ωB97M-V with measured sublimation enthalpies run on reaction Mo(acac)3(g) + 9/2 N2H4(g) → Mo(s) + 9 HCN(g) + 6 CO(g) + 15 H2(g), acac: acetylacetonate (remark: this method missed its lab check) finished: reaction enthalpy at 298 K = 14.93 eV